First-principles data

crystal, symmetry, system, functional, remark, result
InAl3As4, P-43m, "C on Al's site, an ordered alloy", G0W0 from r2SCAN + r2SCAN relaxation energies, a charge may not be stable; not converged with the cell's size; not checked against measurements, (2−/−) CTL above the VBM 2.25 eV
luzonite Ga0.75Al0.25As, "P-43m, no. 215", "point defect Ca_{Al}, atomically ordered alloy, growth limit most favourable to defect formation, calcium and aluminum chemical potentials of -2.56 and -1.21 eV, respectively, measured from the elements", r2SCAN with HSE06 band edges, not checked against measurements, energy of formation for net charge -1 with the electron chemical potential at the VBM 2.85 eV; midgap formation energy 2.01 eV
shorted FeCAP made of (001)-oriented Pca21 Hf0.5Zr0.5O2 and Mo(110) electrodes, -, "8 cation planes thick, ordered alloy, bcc Mo strained to fit the film, abrupt single-domain model, polarization counted from cubic fluorite, with Pt in place of the metal of the electrode's first plane at its top interface, at the bottom electrode", PBEsol with a finer k-mesh on r2SCAN+rVV10 geometries, the same calculation in r2SCAN+rVV10 missed its lab check; an electrode reconstructed; includes any change in the interface's bonding, electron barrier change ΔΦn upon polarization switching (away from the electrode minus toward it) 0.30 eV
beta-trisilicon tetranitride, -, "Mg_{Si}-Ti_{Si} pair, charge -1, C1 symmetry, local vibrational mode: the 3rd highest of 4, mostly of atoms other than the defect's Mg, in a phonon gap", r2SCAN meta-GGA, "its lab check passed, but had no case like this", change in harmonic vibrational wavenumber when magnesium-26 replaces magnesium-24 in the defect center -0.9 cm-1
a free-standing (111) film of 10 cation layers cut from polar orthorhombic (Pca21) ZrO2, -, "polar axis c, with 1 × (OH⁻ added on the positive face and H⁺ added on the negative face) per 46 Å² cell", LDA on r2SCAN+rVV10 geometries, not checked against measurements; the bare film is only metastable, "reaction energy ΔE per +/− charge pair deposited on the surfaces of the adsorbate-free slab, with H2O as reactant (negative if downhill) -3.414 eV"
(010) β-Ga2O3 hydroxylated to 5.8 bridging and 5.8 terminal OH/nm², -, "Mo atom (in F6Mo; bonded to 6 F, and to O of the surface) of reacted MoF6 (split into F5MoO (with O from the slab, on Ga) and F (on Ga)), surface concentration Γ = 0.73 nm⁻²", PBEsol ΔSCF on r2SCAN+rVV10 geometries, "not checked against measurements; other products may be lower; less sure, as electrons probably drifted into a level that the hole pulls down; less sure for a transition metal in a compound", Mo 3d5/2 BE shift from Mo with 6 bonded F neighbors in MoF6 vapor -4.20 eV
B1 magnesium monoxide, -, "Ti_{Mg}-Va_{Mg} pair, charge state +2, spin S = 1, roughly C2v local symmetry", HSE06 hybrid DFT, "HSE06, which gave the structure, may spread the hole too far", integrated spin density summed over all Mg sites -0.04 electrons; integrated spin density summed over all O sites 2.04 electrons; integrated spin density summed over all Ti sites 0.00 electrons
Al0.25Ga0.75N/Si3N4 heterostructure formed on the polar surfaces of Al0.25Ga0.75N, -, Ga atom (bonded to 1 H at 1.90 Å and 4 N at 1.93 to 2.02 Å; bonded to the added H; 3.3 Å into the Al0.25Ga0.75N from the interface at the metal face (0001) of Al0.25Ga0.75N) at interstitial H (charge -1; 2.6 Å into the Al0.25Ga0.75N from the interface at the metal face (0001) of Al0.25Ga0.75N) in a stack, PBEsol ΔSCF on HSE06 geometries, atoms' shifts narrowly missed their lab check; one small model of the interface, Ga 2p core-level shift relative to the same atom in the defect-free structure -0.66 eV; Ga 2p initial-state shift referenced to the same atom without the defect -0.67 eV; final-state contribution to the Ga 2p core-level shift relative to the same atom without the defect 0.01 eV
the reaction HfCp2Cl2* + SiH3* → HfCp2Cl* + SiH3Cl* on Si-terminated HfSi(210) (axes b < c < a), -, -, rev-vdW-DF2, this method puts whole depositions too far uphill, ΔE_rxn (species adsorbed separately) 0.46 eV
RuSi, Pm-3m, Li on Ru's site, PBEsol on r2SCAN geometries, not checked against measurements, "defect formation energy of dissolved Li, chemical potentials fixed by bulk Li and bulk Ru 1.69 eV"
reaction SiH3N(CH3)2* → N(CH3)2* + SiH3* on Si-terminated TaSi2(10-12) precovered with 7.9 CH3 per nm², -, periodic surface cell of 1.53 square nanometres, harmonic transition-state theory on rev-vdW-DF2, "this method missed its lab check on clean surfaces' barriers; the layer has a lower arrangement that the search missed; the saddle has no imaginary mode on a rigid slab; the surface itself rearranges; the layer rearranges into a higher form than its reference, and a lower one may exist; may be too fast, as any rise to the separated fragments isn't counted", "log10 γ (reaction probability per gas-phase collision with the surface, no blocking by the layer, 300 °C) -15.3"
W(110) whose terrace holds 0.9 F atoms per nm², -, "etch step *WOF + *F → WOF2(g) (the W is an adatom, and takes F from the terrace), in-plane supercell area: 1.13 nm2", RPBE//r2SCAN+rVV10, not checked against measurements; a higher saddle may lie on the way, energy barrier 0.37 eV; reverse barrier from the adsorbed products 0.10 eV